DFT results

| Formula | System | Functional | Remark | Result |
|---|---|---|---|---|
| gaseous TiCpF3⁻ | doublet, anion of: (cyclopentadienyl)trifluorotitanium | ωB97X-D3(BJ) | - | shortest distance from the central titanium atom to a ligand carbon atom 2.388 angstrom; center-to-ligand d_max(Ti–C) 2.542 angstrom; shortest distance from the central titanium atom to a ligand fluorine atom 1.865 angstrom; center-to-ligand d_max(Ti–F) 1.895 angstrom; smallest Cp(centroid)–Ti–F angle 110 deg; ∠(Cp–Ti–F)_max 126 deg |
| pristine aluminum (111) substrate | surface Al atom (bonded to 7 Al, and to F of the adsorbate; 0.3 Å above the adsorbate-free surface's top heavy atom) beside reacted WF6 (split into F5W (on Al) and F (on Al)), adsorbed at a surface density of 0.91 × 10¹⁴ per cm² | r²SCAN on r²SCAN+rVV10 geometries | other products may be lower | Al Bader charge (ground state) 0.98 e; Bader charge of Al with the core hole (hole charge included) -0.20 e |